Calculated properties

Q: What does r²SCAN+rVV10 give for amorphous Ge29Si13Te42Se16 (remark: a learned potential made the glass; this method failed its lab check; its conductivities tend to be low)?
A: The Allen-Feldman thermal conductivity (100 K) is 0.128 W/(m K), the Allen-Feldman thermal conductivity (150 K) is 0.134 W/(m K), the Allen-Feldman thermal conductivity (200 K) is 0.136 W/(m K), the Allen-Feldman thermal conductivity (250 K) is 0.137 W/(m K), the Allen-Feldman thermal conductivity (400 K) is 0.138 W/(m K) and the Allen-Feldman thermal conductivity (500 K) is 0.139 W/(m K).

Q: What does r²SCAN+rVV10 give for amorphous As₈Sb₆₀S₃₂ (remark: a learned potential made the glass)?
A: The density is 5.11 g/cm³.

Q: What does r²SCAN+rVV10 give for amorphous Ta61Mg39 oxide (remark: a learned potential made the glass; this method failed its lab check; its conductivities tend to be low)?
A: The Allen-Feldman thermal conductivity (100 K) is 0.378 W/(m K), the Allen-Feldman thermal conductivity (150 K) is 0.532 W/(m K), the Allen-Feldman thermal conductivity (200 K) is 0.645 W/(m K), the Allen-Feldman thermal conductivity (250 K) is 0.725 W/(m K), the Allen-Feldman thermal conductivity (400 K) is 0.858 W/(m K) and the Allen-Feldman thermal conductivity (500 K) is 0.900 W/(m K).

Task: estimate the r²SCAN+rVV10 result for amorphous Si₀.₅₁La₀.₃Zr₀.₁₉O₁.₀₂₃N₀.₅₅₁ (remark: a learned potential made the glass).
Answer: density 4.60 g/cm³

Q: What does r²SCAN give for amorphous Hf64Mg26Al10 oxide (remark: a learned potential made the glass)?
A: The static dielectric constant is 17.132.

Q: What does a learned potential give for amorphous 94.2SiO₂·5.8Sc₂O₃?
A: The density is 2.300 g/cm³, the number density is 66.807 atoms/nm³ and the mean coordination of the cations is 4.097.

Q: What does r²SCAN give for amorphous Zr₅₄Nb₄₆ (remark: a learned potential made the glass; some cells are partly ordered; this method failed its lab check)?
A: The total thermal conductivity at 300 K is 6.50 W/(m K), the electronic thermal conductivity at 300 K is 5.81 W/(m K) and the vibrational thermal conductivity at 300 K is 0.69 W/(m K).

Q: What does r²SCAN+rVV10 give for amorphous Ge₂₉Sb₂₀Te₅₁ (remark: a learned potential made the glass)?
A: The harmonic heat capacity (100 K) is 0.182 J/(g K), the harmonic heat capacity (150 K) is 0.203 J/(g K), the harmonic heat capacity (200 K) is 0.212 J/(g K), the harmonic heat capacity (250 K) is 0.217 J/(g K), the harmonic heat capacity (300 K) is 0.219 J/(g K) and the harmonic heat capacity (400 K) is 0.222 J/(g K).

Task: estimate the r²SCAN+rVV10 result for amorphous Zr69Si26Hf5 oxide (remark: a learned potential made the glass; this method failed its lab check; its conductivities tend to be low).
Answer: Allen-Feldman thermal conductivity at 300 K 0.885 W/(m K) and thermal diffusivity at 300 K 0.382 mm²/s

Q: What does r²SCAN+rVV10 give for amorphous Ge₄₀Te₆₀ (remark: a learned potential made the glass; this method failed its lab check; its conductivities tend to be low)?
A: The Allen-Feldman thermal conductivity (600 K) is 0.157 W/(m K).

Q: What does r²SCAN+rVV10 give for amorphous 71.7HfO₂·15.6Al₂O₃·12.7ZrO₂ (remark: a learned potential made the glass)?
A: The density is 7.84 g/cm³.

Q: What does r²SCAN+rVV10 give for amorphous Sn80Ge14Zn6 oxide (remark: a learned potential made the glass)?
A: The harmonic heat capacity (500 K) is 0.464 J/(g K) and the harmonic heat capacity (600 K) is 0.481 J/(g K).

Q: What does r²SCAN+rVV10 give for amorphous Si₄₇N₄₃O₁₀ (ρ = 2.877 g/cm³) (remark: a learned potential made the glass; this method failed its lab check; its conductivities tend to be low)?
A: The Allen-Feldman thermal conductivity (100 K) is 0.470 W/(m K), the Allen-Feldman thermal conductivity (150 K) is 0.742 W/(m K), the Allen-Feldman thermal conductivity (200 K) is 0.945 W/(m K), the Allen-Feldman thermal conductivity (250 K) is 1.09 W/(m K), the Allen-Feldman thermal conductivity (400 K) is 1.34 W/(m K) and the Allen-Feldman thermal conductivity (500 K) is 1.42 W/(m K).

Task: estimate the r²SCAN result for amorphous Ta64Si19Te17 oxide (remark: a learned potential made the glass).
Answer: static dielectric constant 13.694

Task: estimate the r²SCAN+rVV10 result for amorphous 70Ta₂O₅·30La₂O₃ (remark: a learned potential made the glass).
Answer: harmonic heat capacity (100 K) 0.136 J/(g K), harmonic heat capacity (150 K) 0.194 J/(g K), harmonic heat capacity (200 K) 0.239 J/(g K), harmonic heat capacity (250 K) 0.273 J/(g K), harmonic heat capacity (300 K) 0.297 J/(g K) and harmonic heat capacity (400 K) 0.330 J/(g K)

Q: What does r²SCAN give for P on Sn's site in amorphous SnO2 (mean over sites, Fermi level at the valence band's top, against black P and grey Sn) (remark: the same calculation in HSE06 failed its lab check; a learned potential made the glass; only 2 of 6 sites gave a value)?
A: The formation energy (charge -1) is 1.52 eV.

Task: estimate the r²SCAN+rVV10 result for amorphous 46.8SnO₂·30.9SiO₂·16ZnO·6.4In₂O₃ (remark: a learned potential made the glass).
Answer: density 5.281 g/cm³, Young's modulus 98.827 GPa, mean coordination of the cations 5.102, mean bond length 1.966 Å and formation energy -2.077 eV/atom

Q: What does r²SCAN+rVV10 give for amorphous (In₂O₃)₀.₂₉₃(SnO₂)₀.₅₇₁(Ga₂O₃)₀.₁₃₆ (remark: a learned potential made the glass)?
A: The harmonic heat capacity (100 K) is 0.165 J/(g K), the harmonic heat capacity (150 K) is 0.243 J/(g K), the harmonic heat capacity (200 K) is 0.304 J/(g K), the harmonic heat capacity (250 K) is 0.349 J/(g K), the harmonic heat capacity (300 K) is 0.382 J/(g K) and the harmonic heat capacity (400 K) is 0.424 J/(g K).

Q: What does r²SCAN+rVV10 give for amorphous Mg50Zr50 oxide (remark: a learned potential made the glass)?
A: The harmonic heat capacity (100 K) is 0.200 J/(g K), the harmonic heat capacity (150 K) is 0.333 J/(g K), the harmonic heat capacity (200 K) is 0.440 J/(g K), the harmonic heat capacity (250 K) is 0.517 J/(g K), the harmonic heat capacity (300 K) is 0.573 J/(g K) and the harmonic heat capacity (400 K) is 0.643 J/(g K).

Task: estimate the r²SCAN+rVV10 result for amorphous Ti51Nb35Ta14 oxide (remark: a learned potential made the glass).
Answer: harmonic heat capacity (500 K) 0.602 J/(g K) and harmonic heat capacity (600 K) 0.625 J/(g K)

Q: What does r²SCAN+rVV10 give for amorphous 35.3Al₂O₃·52.9SiO₂·11.8P₂O₅ (remark: a learned potential made the glass)?
A: The density is 2.53 g/cm³.

Task: estimate the r²SCAN+rVV10 result for amorphous Si64Zn23Zr13 oxide (remark: a learned potential made the glass).
Answer: harmonic heat capacity (500 K) 0.772 J/(g K) and harmonic heat capacity (600 K) 0.815 J/(g K)

Task: estimate the r²SCAN+rVV10 result for amorphous In31Sn27Ga23Zn19 oxide (remark: a learned potential made the glass).
Answer: Cahill-Pohl minimum thermal conductivity at 300 K 0.95 W/(m K), Cahill-Pohl minimum thermal conductivity at high temperature 1.1 W/(m K), longitudinal speed of sound 5.12 km/s and transverse speed of sound 2.59 km/s

Task: estimate the r²SCAN+rVV10 result for amorphous Cu₃₀As₁₀Te₅₄Se₆ (remark: a learned potential made the glass; its conductivities tend to be high).
Answer: Cahill-Pohl minimum thermal conductivity at 300 K 0.36 W/(m K), Cahill-Pohl minimum thermal conductivity at high temperature 0.37 W/(m K), longitudinal speed of sound 2.80 km/s and transverse speed of sound 1.50 km/s